DFT results

According to PBE, a neutral Ga antisite on the S site in a sheet of GaS (36 atoms per supercell) (remark: doubtful) has a work function Φ of 5.02 eV.
At the LDA level, a neutral Si vacancy (site 2 of 7) in Ta2W2GeSi7 (space group Imm2) (24-atom cell) shows a near-Fermi-level density of states (DOS, window half-width ≈ 0.4 eV) of 0.383 states/eV per atom.
At the PBE level, a (110)-oriented surface of thortveitite-type In2Si2O7 (10.5 Å thick layer) shows a surface formation energy of 0.77 J m⁻².
According to PBE, the (110) surface of Zn2SO (space group P4/mmm) (4.7 Å film) has a VBM depth below vacuum of 5.72 eV.
According to r²SCAN, Nb4WCN4 (space group P3m1) has a unit cell dimension a of 2.951 Å and a cell length c of 14.36 Å.
At the PBEsol level, a film, in (001) orientation, of Fe (about 7 Å thick, with titanium in place of the outermost iron) shows a near-Fermi-level density of states (DOS, window half-width ≈ 0.2 eV) of 1.198 states/eV per atom, a near-EF spin polarization of 17.23 % and a maximum local spin moment of 2.768 μ_B.
According to PBEsol, the (11-20) surface of TiCuSb (space group P63/mmc) (9.0 Å film) has a surface formation energy of 1.11 J m⁻².
At the PBEsol+D3 level, Ba replacing Rb in CsCl-type RbI (space group #221) (substituted fraction x = 1/16) (remark: doubtful) shows a cell spin magnetic moment of 0.250 μ_B and a maximum local spin moment of 0.028 μ_B.
At the PBE level, a neutral Ni vacancy in Zn3Ni2Si (space group #227) (24 atoms per supercell) shows a mean radial shift ⟨Δr⟩ of the defect's first neighbours (negative if inward) of -0.035 Å and a greatest distance moved by any host atom of 0.060 Å.
According to HSE06@PBE, a (11-20)-oriented surface of ordered AgBr0.5I0.5 (space group #160) (6.7 Å thick layer) has an electron affinity χ of 3.58 eV.
According to optB88-vdW, a 2D slab of 3R-NbS2 (space group #160) (1L) has a near-Fermi-level density of states (DOS, window half-width ≈ 0.2 eV) of 0.897 states/eV per atom.
According to PBEsol, a (010)-oriented surface of Pt3Ge (space group #12) (11.7 Å thick layer) has a work function Φ of 5.32 eV.